Simulation summary

Task: estimate the PBEsol result for a (101) surface slab of Pd<sub>4</sub>Si (about 9 Å thick, with gold in place of the outermost palladium).
Answer: mean distance to the nearest neighbour 2.384 Å, height between the outermost atoms 8.029 Å and distance from a replaced site to the nearest atom of the rest of the film 2.430 Å

Q: What does r2SCAN give for Al<sub>4</sub>Pt<sub>2</sub>RhRu(110) surface [P4mm, tetragonal] (slab thickness = 8.7 Å)?
A: The mean distance to the nearest neighbour is 2.523 Å, the distance between the film's outermost nuclei is 6.696 Å and the shortest distance between two atoms is 2.415 Å.

Q: What does r2SCAN give for the (001) surface of BaNiSb [P213] (10.2 Å film)?
A: The mean distance to the nearest neighbour is 2.628 Å, the distance between the film's outermost nuclei is 8.665 Å and the shortest distance between two atoms is 2.390 Å.

Q: What does PBEsol give for the (010) surface of Pt2GeSi2 [P21/m] (7.2 Å film)?
A: The mean distance to the nearest neighbour is 2.356 Å, the distance between the film's outermost nuclei is 5.568 Å and the shortest distance between two atoms is 2.314 Å.

Q: What does HSE06 give for ZnCd<sub>2</sub>Mg<sub>2</sub>S<sub>5</sub>(100) surface [Imm2, orthorhombic] (slab thickness = 8.0 Å)?
A: The mean distance to the nearest neighbour is 2.395 Å, the distance between the film's outermost nuclei is 6.881 Å and the shortest distance between two atoms is 2.301 Å.

Q: What does r2SCAN give for AlNi<sub>2</sub>Ti<sub>2</sub>(100) surface [P4/mbm, tetragonal] (slab thickness = 6.7 Å)?
A: The mean distance to the nearest neighbour is 2.448 Å, the distance between the film's outermost nuclei is 5.321 Å and the shortest distance between two atoms is 2.375 Å.

Task: estimate the PBEsol result for XA-type GaCoMn<sub>2</sub>(110) surface (slab thickness = 4.0 Å).
Answer: mean distance to the nearest neighbour 2.492 Å, distance between the film's outermost nuclei 2.912 Å and shortest distance between two atoms 2.469 Å

Q: What does r2SCAN give for the (010) surface of Sn5Se5S [C2/m] (8.7 Å film)?
A: The mean distance to the nearest neighbour is 2.768 Å, the distance between the film's outermost nuclei is 6.687 Å and the shortest distance between two atoms is 2.585 Å.

Q: What does r2SCAN give for NiMnYGe<sub>2</sub>(100) surface [I-4m2, tetragonal] (slab thickness = 8.0 Å)?
A: The mean distance to the nearest neighbour is 2.507 Å, the distance between the film's outermost nuclei is 6.522 Å and the shortest distance between two atoms is 2.327 Å.

Q: What does r2SCAN give for Pt<sub>3</sub>SrBa<sub>3</sub>(11-20) surface [R-3, rhombohedral] (slab thickness = 9.3 Å)?
A: The mean distance to the nearest neighbour is 2.919 Å, the distance between the film's outermost nuclei is 8.882 Å and the shortest distance between two atoms is 2.707 Å.

Q: What does r2SCAN give for the (100) surface of Cu8P [I4/mmm] (7.6 Å film)?
A: The mean distance to the nearest neighbour is 2.404 Å, the distance between the film's outermost nuclei is 6.177 Å and the shortest distance between two atoms is 2.282 Å.

Q: What does r2SCAN give for AgPdY<sub>2</sub>(110) surface [P4/mmm, tetragonal] (slab thickness = 19.8 Å)?
A: The mean distance to the nearest neighbour is 2.974 Å, the distance between the film's outermost nuclei is 17.61 Å and the shortest distance between two atoms is 2.831 Å.

Task: estimate the r2SCAN result for RhNb<sub>4</sub>(10-11) surface [R-3m, rhombohedral] (slab thickness = 11.4 Å).
Answer: mean distance to the nearest neighbour 2.642 Å, distance between the film's outermost nuclei 10.11 Å and shortest distance between two atoms 2.489 Å

Q: What does r2SCAN give for Ga<sub>5</sub>MnSc<sub>6</sub>(001) surface [Immm, orthorhombic] (slab thickness = 6.9 Å)?
A: The mean distance to the nearest neighbour is 2.837 Å, the distance between the film's outermost nuclei is 4.720 Å and the shortest distance between two atoms is 2.818 Å.

Task: estimate the r2SCAN result for ZnPt<sub>2</sub>Ge<sub>2</sub>(11-20) surface [P-3m1, trigonal] (slab thickness = 8.6 Å).
Answer: mean distance to the nearest neighbour 2.531 Å, distance between the film's outermost nuclei 6.703 Å and shortest distance between two atoms 2.480 Å

Q: What does HSE06 give for Zn<sub>2</sub>SrP<sub>2</sub>(11-20) surface [P-3m1, trigonal] (slab thickness = 4.0 Å)?
A: The mean distance to the nearest neighbour is 2.481 Å, the distance between the film's outermost nuclei is 2.118 Å and the shortest distance between two atoms is 2.348 Å.